{"formula": "PbZn3TeSSe2", "sg": "Cm", "xc": "LDA", "mean atomic volume [A^3/atom]": 24.4}